Computed values

1. trigonal Mg₃AsP in P3m1, SL with (m, n) = (1, 1): WC heat of formation -0.65 eV/atom
2. hexagonal HfZrCN in P-6m2, SL with (m, n) = (2, 2): PBE heat of formation -1.23 eV/atom
3. monoclinic SiGeTeS₃ in P2, SL with (m, n) = (2, 2): PET-MAD-S 1.6+D3(BJ) (machine-learned potential) heat of formation -0.49 eV/atom
4. AlAg in P4/nmm: PET-OMAD-S (machine-learned potential) heat of formation -0.09 eV/atom
5. MgSiS₃, freestanding sheet: r²SCAN (remark: doubtful: it includes the strain energy of another functional's geometry) heat of formation -0.66 eV/atom
6. rhombohedral MoTeSe in R3m: LDA (remark: doubtful: it includes the strain energy of another functional's geometry) heat of formation -0.47 eV/atom
7. orthorhombic InAlPSb in Pmm2: PBE heat of formation -0.21 eV/atom
8. Al2LaYO6 in R32, 1 + 1 superlattice: PBEsol heat of formation -3.40 eV/atom
9. monoclinic CoPtAl₂ in P2₁: PET-OMat-S (machine-learned potential) heat of formation -0.73 eV/atom
10. rhombohedral MnFePtNi in R3m: MACE-MPA-0 (machine-learned potential) (remark: not the ground state) heat of formation -0.01 eV/atom
11. Li2NbBiO6 in R32, 2 + 2 superlattice: PW91 (remark: doubtful: it includes the strain energy of another functional's geometry) heat of formation -1.90 eV/atom
12. In2Al2SbAsP2 in Pmm2, 3 + 3 superlattice: LDA heat of formation -0.29 eV/atom
13. hexagonal WSiC₂ in P6₃mc: LAK (remark: doubtful: it includes the strain energy of another functional's geometry) heat of formation 0.34 eV/atom
14. rhombohedral HfNbCN in R3m: r²SCAN (remark: doubtful: it includes the strain energy of another functional's geometry) heat of formation -1.32 eV/atom
15. tetragonal SrNaInHg in P4/mmm, SL with (m, n) = (2, 2): r²SCAN heat of formation -0.36 eV/atom
16. WMo2 in Fmmm: r²SCAN heat of formation 0.00 eV/atom
17. TiRuNiAl in P4mm: WC heat of formation -0.68 eV/atom
18. tetragonal TaTiCo₄Al₂ in P4/mmm, SL with (m, n) = (2, 2): PET-OMat-S (machine-learned potential) heat of formation -0.46 eV/atom
19. tetragonal TiNbRu₂Al₄ in P-4m2: revPBE heat of formation -0.44 eV/atom
20. GdLaO3 in P3m1: SevenNet-l3i5 (machine-learned potential) heat of formation -3.43 eV/atom
21. CsRbO2 in Pmmn, 1 + 1 superlattice: PBEsol heat of formation -1.11 eV/atom
22. Pb4C2SiGe in Pm, 1 + 1 superlattice: PET-MAD-S 1.6 (machine-learned potential) heat of formation 1.02 eV/atom
23. orthorhombic Ta₂AsP in Imm2: PBE heat of formation -0.73 eV/atom
24. ZrTaGe2Si2 in C2, 1 + 1 superlattice: PBE heat of formation -0.43 eV/atom